Calculated properties

a single Cu adatom on Al(111) with Pb in a quarter of its top layer was studied in transition-state theory on RPBE with r2SCAN+rVV10's prefactor (remark: not checked against measurements; the adatom is metastable, as it's lower once it enters or rearranges the surface; the added element's arrangement is assumed), where its hopping rate per path in the easiest direction at 25 °C equals 58 s⁻¹, its hopping rate per path in the easiest direction at 100 °C equals 8700 s⁻¹, its hopping rate per path in the easiest direction at 250 °C equals 2.7e+06 s⁻¹ and its hopping rate per path in the easiest direction at 400 °C equals 6.3e+07 s⁻¹.
The reaction N-H* + V(NMe2)4 → N-V(NMe2)3* + HNMe2 (first ligand exchange) on β-phase Si₃N₄(0001) with surface group densities of 6.0 nm⁻² (NH₂) and 6.0 nm⁻² (NH) (1.50 nm² cell) was studied in RPBE//r2SCAN+rVV10 (remark: not checked against measurements), where its adsorption energy of the reactant before it reacts (negative values mean binding) equals 0.49 eV, its energy of reaction between isolated reactants and isolated products equals 0.87 eV, its ΔE_rxn from the separated reactants to the separated products, at the most favourable site found equals 0.72 eV and its E_rxn with the gaseous product still adsorbed, relative to the separated reactants equals 2.87 eV.
Within RPBE ΔSCF on r2SCAN+rVV10 geometries, an N atom (bonded to 3 C and Al) of intact adsorbed AlH3(NMe3) on uncovered (0001) face of ruthenium (coverage 0.99 per nm²) (remark: its lab check passed, but had no case like this; the hole is probably overscreened in this small cell) is found to have a binding energy of the N 1s photoemission line (zero at the Fermi level, calibrated using one measured line) of 402.22 eV.
Within DFT (r2SCAN), an extra Rh atom in amorphous phosphosilicate with eight Si per P (charge +2, Fermi level at mid-gap, mean over cells' lowest sites) (remark: not checked against measurements; the glass is a bond-switching model) is found to have a solution energy referenced to bulk Rh of 5.37 eV and a solution energy relative to a free Rh atom of -0.04 eV.
Within DFT (r2SCAN), an O atom (bonded to 4 In; 2.78 Å from the defect) at an O vacancy (charge 0; the missing O was bonded to 2 In and 2 Zn; nearest metals In at 1.5 Å, Zn at 1.9 Å, Zn at 2.4 Å, In at 2.5 Å and Zn at 2.9 Å) in amorphous In-Zn-O with In:Zn = 1:2 (remark: such values missed their lab check; a learned potential made the glass; includes a lasting rearrangement of the glass) is found to have a nuclear quadrupole coupling constant C_Q of ¹⁷O of 1.98 MHz and an EFG asymmetry parameter η of 0.59.
The Al_Rh + H_i defect complex in Rh (Fm3̄m, no. 225) (108-site supercell, 2.12 Å apart, sharing 4 host neighbours, H beside 5 Rh) was studied in DFT (r2SCAN) (remark: not checked against measurements), where its E_bind (> 0 attractive, < 0 repulsive) equals -0.119 eV.
N on O's site next to a vacancy of O in ZrSiO4 (I41/amd) (charge +2, spin 1/2, about Cs symmetry, nucleus: Zr with 6 O at 2.05 to 2.33 Å and 1 N at 2.23 Å, 2.23 Å from the atom with the most spin) was studied in DD-PBE0 on HSE06 geometries, where its quadrupole interaction constant eQV_zz/h for zirconium-91 equals -56.5 MHz and its local spin population from Voronoi analysis equals -0.008 electrons.
Within r2SCAN on HSE06 geometries, a Si–Ge defect pair (Si_Zr–Ge_Zr) in baddeleyite (ZrO₂) (charge -1, spin 1/2, about C1 symmetry, nucleus: Ge with 3 O at 1.82 to 1.87 Å, part of the defect and with the most spin) (remark: this charge is never the stable one; the isotropic part lacks core polarization) is found to have an a_iso(⁷³Ge) of -966 MHz and a uniaxial part (A∥ − A_iso)/2 of the Ge-73 hyperfine tensor of -15.1 MHz.
the gas-phase dissociative ionization e⁻ + SbCl2(OSiMe3) → SbCl2 + OSiMe3⁺ (rearranged) + 2 e⁻ was studied in PBE0-D3(BJ)//ωB97X-D3(BJ) (remark: not checked against measurements), where its thermochemical threshold Eth(0 K) equals 9.76 eV.
A C atom (bonded to 3 H and C; one of 6 alike) of intact adsorbed W(NtBu)2(NMe2)2 on bare NiSi(010), in the setting Pnma, whose b is the shortest axis (coverage 0.44 per nm²) was studied in r2SCAN+rVV10 (remark: the thin slab distorts; the surface is metastable, as it has a lower form; partly dissociated, with a bond stretched by over 18%), where its C–H bond length equals 1.09 Å, its carbon–carbon bond length equals 1.54 Å and its z coordinate relative to the highest non-hydrogen atom of the slab without adsorbate equals 4.2 Å.
Within HSE06 on r2SCAN geometries, an In atom (bonded to 5 O at 2.05 to 2.33 Å) in amorphous In-Ga-Zn-O (In:Ga:Zn = 1:2:1) (defect-free, quenched sample 6) (remark: such values missed their lab check, which had only other elements; a learned potential made the glass) is found to have a ¹¹⁵In quadrupolar coupling constant C_Q of -172 MHz.
The band of the O-C stretch of CH3 bonded to O (mixed with the Si-O stretch of O bonded to Hf and Si; 2 modes per cell) at the reacting site after the step O-H* + O-Hf(OMe)3* → (O)2Hf(OMe)2* + MeOH (earlier: Hf(OMe)4 monomer binds at O-H and loses OMe as MeOH) on amorphous SiO2 with 4.1 OH per nm² (1.5 nm² cell) was studied in rev-vdW-DF2 (remark: not checked against measurements; one small patch, and a learned potential made the glass; the product may have lower forms), where its IIR per cell (E ⊥ surface) equals 470 km/mol.
the aqueous cleavage of the Ta-O bond of TaO(OH)2-OTaO(OH)2 (a cluster model of Ta2O5) by acid hydrolysis with H3O⁺ (3 further explicit waters, etchant at 1 mol/L, hydrolysis) was studied in ωB97M-V/SMD//B3LYP-D4 (remark: this method missed its lab check; the metal has fewer neighbors than in many solids, so may react far more easily than its film; the metal may hold too few waters; ωB97M-V's barriers on metals are below measured ones; forms with a further bridge, which can be much lower, were left out), where its activation free energy at 25 °C (largest rise from the reactants or any earlier minimum) equals 67.7 kJ/mol and its per-bond log10 TST rate (rate in s⁻¹) for 1 M etchant at T = 25 °C equals 0.9.
Within transition-state theory on HSE06-D3(BJ)//r2SCAN+rVV10 with a ωB97M-V cluster correction, the etch step (*Si)SiCl3 + Br(g) → *Si• + SiBrCl3(g) (Br• breaking the last Si-Si back bond; once the site has reacted with 2 Cl2) on Si(100)-(2×1), with one Cl on each dimer atom (1.18 nm² cell) (remark: r2SCAN+rVV10 missed its lab check on barriers; a lower path may exist; includes the strain of a crowded layer; semilocal DFT tends to lower or remove radicals' barriers; without the halogen atom's spin-orbit coupling) is found to have a base-10 logarithm of the forward rate per unoccupied site in s⁻¹, from the gas at 1 Torr, 25 °C of -6.0, a base-10 logarithm of the forward rate per unoccupied site in s⁻¹, from the gas at 1 Torr, 250 °C of -1.6 and a base-10 logarithm of the forward rate per unoccupied site in s⁻¹, from the gas at 1 Torr, 600 °C of 0.8.
Within transition-state theory on RPBE//r2SCAN+rVV10, the reaction AlCl3(g) + H* → AlCl2* + HCl(g) (exchange with a surface group; the molecule's Cl atom bonds to the surface group's H atom, and the rest of the molecule stays on the surface) at a surface N atom on H-passivated InN(0001̄) (H on three top atoms in four, 1.30 nm² cell) (remark: not checked against measurements) is found to have a lg(k/s⁻¹), adsorbed state → TS, at 400 °C of -4.9, a lg(k/s⁻¹), adsorbed state → TS, at 550 °C of -1.4 and a lg(k/s⁻¹), adsorbed state → TS, at 700 °C of 1.1.
Within LAK + defect scattering theory, the rearranged defect that replaces one Ti with B in TiSi₂ (Cmcm, no. 63) (remark: not checked against measurements; less reliable, as a host atom has left its site) is found to have a direction-averaged residual resistivity per atomic percent in the dilute limit of 73.7 μΩ cm per at.%.